First-principles data

At the rev-vdW-DF2 level, PF<sub>2</sub>O on Co(0001) shows a shortest O-Co distance (adsorbate O, surface Co) of 2.13 Å, a shortest P-Co distance (adsorbate P, surface Co) of 2.10 Å, an intra-adsorbate O–P bond length of 1.57 Å and an intra-adsorbate P–F bond length of 1.59 Å.